r²SCAN run on HfY3N4(01-18) surface (R-3m, rhombohedral) finished: surface energy γ = 1.23 J m⁻²